Computed values

- interstitial H near the interface of nitrided SiO2 on Si(110), 9.4 Å into Si, measured from interface 1, 2 Si bonds (q = +1), 1 Si bonds (q = -1): HSE06 (remark: one site in one model; this method missed its lab check) isotropic 29Si hyperfine parameter at the most spin-polarized atom in charge state 0 -128.3 MHz